- Y5HfP6 (#12): TM (remark: doubtful: it includes the strain energy of another functional's geometry) formation energy per atom -1.64 eV per atom